r²SCAN (on a learned potential's structures, which DFT didn't relax again where its forces were small, with any size correction from that potential's own relaxations) gives Sc2Ba2O5 (No. 12) (remark: here with no correction for the supercell's size) a 3D O vacancy migration barrier of 1.73 eV.

r²SCAN+rVV10 (on a learned potential's structures, which DFT didn't relax again where its forces were small, with any size correction from that potential's own relaxations) gives anatase (TiO2) a 3D O vacancy migration barrier of 1.37 eV.

r²SCAN+U (on a learned potential's structures, which DFT didn't relax again where its forces were small, with any size correction from that potential's own relaxations) predicts that tetragonal Cr2CuO4 (No. 141) has a 3D O vacancy migration barrier of 1.42 eV.

r²SCAN+rVV10 (on a learned potential's structures, which DFT didn't relax again where its forces were small, with any size correction from that potential's own relaxations) gives double perovskite NbScBa2O6 a 3D O vacancy migration barrier of 1.20 eV.

r²SCAN (on a learned potential's structures, which DFT didn't relax again where its forces were small, with any size correction from that potential's own relaxations) predicts that SnTiO4 (No. 113) (ion: O, by: vacancy, directions: 3) has a 3D O vacancy migration barrier of 1.66 eV.

r²SCAN (on a learned potential's structures, which DFT didn't relax again where its forces were small, with any size correction from that potential's own relaxations) gives Sr3Al2O6 (I4/mmm) a 3D O vacancy migration barrier of 5.88 eV.

r²SCAN (on a learned potential's structures, which DFT didn't relax again where its forces were small, with any size correction from that potential's own relaxations) gives TaAlO4 (No. 109) (ion: O, by: vacancy, directions: 3) a 3D O vacancy migration barrier of 0.77 eV.

r²SCAN+U (on a learned potential's structures, which DFT didn't relax again where its forces were small, with any size correction from that potential's own relaxations) gives CuNbO3 (R3c) (ion: O, by: vacancy, directions: 3) a 3D O vacancy migration barrier of 0.62 eV.

r²SCAN (on a learned potential's structures, which DFT didn't relax again where its forces were small, with any size correction from that potential's own relaxations) gives TaInBa2O6 (No. 225) a 3D O vacancy migration barrier of 1.25 eV.

r²SCAN (on a learned potential's structures, which DFT didn't relax again where its forces were small, with any size correction from that potential's own relaxations) gives AlInO3 (No. 194) (ion: O, by: vacancy, directions: 3) (remark: here with no correction for the supercell's size) a 3D O vacancy migration barrier of 1.69 eV.

r²SCAN (on a learned potential's structures, which DFT didn't relax again where its forces were small, with any size correction from that potential's own relaxations) predicts that WTaAgO6 (No. 146) has a 3D O vacancy migration barrier of 0.60 eV.

r²SCAN (on a learned potential's structures, which DFT didn't relax again where its forces were small, with any size correction from that potential's own relaxations) gives IrLa2O6 (No. 14) (remark: here with no correction for the supercell's size) a 3D O vacancy migration barrier of 1.92 eV.

r²SCAN (on a learned potential's structures, which DFT didn't relax again where its forces were small, with any size correction from that potential's own relaxations) gives SrGeO3 (Pm-3m) a 3D O vacancy migration barrier of 0.52 eV.

r²SCAN (on a learned potential's structures, which DFT didn't relax again where its forces were small, with any size correction from that potential's own relaxations) predicts that Nb2Ti3Sr4O15 (No. 166) has a 3D O vacancy migration barrier of 0.78 eV.

r²SCAN (on a learned potential's structures, which DFT didn't relax again where its forces were small, with any size correction from that potential's own relaxations) gives RuAlO4 (No. 14) a 3D O vacancy migration barrier of 1.96 eV.

r²SCAN+U (on a learned potential's structures, which DFT didn't relax again where its forces were small, with any size correction from that potential's own relaxations) predicts that Sn4Cu3CaO12 (No. 204) has a 3D O vacancy migration barrier of 0.83 eV.

r²SCAN+U (on a learned potential's structures, which DFT didn't relax again where its forces were small, with any size correction from that potential's own relaxations) gives CuGdO2 (No. 166) (remark: here with no correction for the supercell's size) a 3D O vacancy migration barrier of 0.98 eV.

r²SCAN+U (on a learned potential's structures, which DFT didn't relax again where its forces were small, with any size correction from that potential's own relaxations) predicts that double perovskite MnCoNd2O6 (remark: here with no correction for the supercell's size) has a 3D O vacancy migration barrier of 1.09 eV.

r²SCAN+U (on a learned potential's structures, which DFT didn't relax again where its forces were small, with any size correction from that potential's own relaxations) predicts that inverse spinel NiFe2O4 (Imma) (remark: here with no correction for the supercell's size) has a 3D O vacancy migration barrier of 1.04 eV.

r²SCAN+U (on a learned potential's structures, which DFT didn't relax again where its forces were small, with any size correction from that potential's own relaxations) predicts that Mg3NiO4 (Pm-3m) has a 3D O vacancy migration barrier of 2.34 eV.